Calculated properties

[PBEsol on HSE06 geometries] HfO2/SiO2 on Si(110), mean line of the regular O atoms inside the amorphous SiO2 on the channel's lower face in a stack (remark: one small model of the interface): standard deviation over atoms of the initial-state O 1s shift = 0.20 eV